First-principles data

PbBaPI in Pmm2, P = 1.5 GPa | DFT-PBE | V/N 45.0 Å³ per atom
GeSi5 in Imm2 | GFN1-xTB (tight binding) | VRH shear modulus G 44.03 GPa | Hill-averaged Young's modulus 112.0 GPa
Ni3PtCo3W in P-4m2 | vdW-DF-cx | V/N 11.5 Å³ per atom
Pb2Ca in P63/mmc, (0001)-plane biaxial strain: -1% | revPBE | calculated band-gap energy 0.00 eV